Compound; Symmetry; Case; Functional; Remark; Result
ruthenium; P63/mmc; H atoms dispersed at random in the lattice interstices, 6.2 for every 100 atomic sites of the perfect crystal; PBEsol; -; "typical nearest-neighbour H–H separation 3.07 Å; typical distance d(H–Ru) to the closest Ru atom 1.91 Å; typical nearest-neighbour Ru–Ru separation 2.61 Å"
tantalum nitride; P-6m2; H randomly substituted for N, N-site fraction 6%, overall site fraction 2.9/100; PBEsol; -; "typical nearest-neighbour H–H separation 4.64 Å; typical distance d(H–N) to the closest N atom 2.77 Å; typical distance d(H–Ta) to the closest Ta atom 2.11 Å; typical nearest-neighbour N–N separation 2.87 Å; typical distance d(N–Ta) to the closest Ta atom 2.21 Å; typical nearest-neighbour Ta–Ta separation 2.87 Å"
copper; Fm-3m; H atoms dispersed at random in the lattice interstices, 5.8 for every 100 atomic sites of the perfect crystal; PBEsol; -; "typical nearest-neighbour H–H separation 3.06 Å; typical distance d(H–Cu) to the closest Cu atom 1.81 Å; typical nearest-neighbour Cu–Cu separation 2.50 Å"
cobalt monosilicide; P213; H atoms dispersed at random in the lattice interstices, 6.2 for every 100 atomic sites of the perfect crystal; PBEsol; -; "typical nearest-neighbour H–H separation 2.88 Å; typical distance d(H–Co) to the closest Co atom 1.65 Å; typical distance d(H–Si) to the closest Si atom 2.07 Å; typical nearest-neighbour Co–Co separation 2.70 Å; typical distance d(Co–Si) to the closest Si atom 2.31 Å; typical nearest-neighbour Si–Si separation 2.66 Å"
copper dialuminide; I4/mcm; H atoms dispersed at random in the lattice interstices, 11.9 for every 100 atomic sites of the perfect crystal; PBEsol; -; "typical nearest-neighbour H–H separation 3.52 Å; typical distance d(H–Cu) to the closest Cu atom 3.18 Å; typical distance d(H–Al) to the closest Al atom 1.69 Å; typical nearest-neighbour Cu–Cu separation 2.48 Å; typical distance d(Cu–Al) to the closest Al atom 2.49 Å; typical nearest-neighbour Al–Al separation 2.74 Å"
NiAl; Pm-3m; randomly placed interstitial H atoms, 11.8 per 100 lattice sites; PBEsol; -; "typical nearest-neighbour H–H separation 3.40 Å; typical distance d(H–Al) to the closest Al atom 2.04 Å; typical distance d(H–Ni) to the closest Ni atom 1.59 Å; typical nearest-neighbour Al–Al separation 2.84 Å; typical distance d(Al–Ni) to the closest Ni atom 2.43 Å; typical nearest-neighbour Ni–Ni separation 2.77 Å"
hafnium nitride; Fm-3m; H randomly substituted for N, N-site fraction 12%, overall site fraction 5.8/100; PBEsol; -; "typical nearest-neighbour H–H separation 3.22 Å; typical distance d(H–N) to the closest N atom 3.15 Å; typical distance d(H–Hf) to the closest Hf atom 2.22 Å; typical nearest-neighbour N–N separation 3.14 Å; typical distance d(N–Hf) to the closest Hf atom 2.22 Å; typical nearest-neighbour Hf–Hf separation 3.14 Å"
IrAl; Pm-3m; randomly placed interstitial H atoms, 6.1 per 100 lattice sites; PBEsol; "a cell changed shape, which a film might not allow; not fully relaxed"; "typical nearest-neighbour H–H separation 2.80 Å; typical distance d(H–Al) to the closest Al atom 2.05 Å; typical distance d(H–Ir) to the closest Ir atom 1.70 Å; typical nearest-neighbour Al–Al separation 2.93 Å; typical distance d(Al–Ir) to the closest Ir atom 2.56 Å; typical nearest-neighbour Ir–Ir separation 2.94 Å"